Computed values

Hf3Zr3Zn2O2 [Cm]; AM05 (remark: doubtful: it includes the strain energy of another functional's geometry); energy of mixing from Zr3ZnO and Hf3ZnO in the Cmcm structure 0.286 meV/atom